First-principles data

LAK on r2SCAN geometries run on amorphous InGaZnO4 with a low mass density of 5.53 g cm⁻³, O atom (bonded to 2 Ga and 1 Zn at 1.83 to 1.92 Å), quenched sample no. 2, free of defects (remark: such values missed their lab check; a learned potential made the glass) finished: quadrupole coupling C_Q of ¹⁷O = 5.67 MHz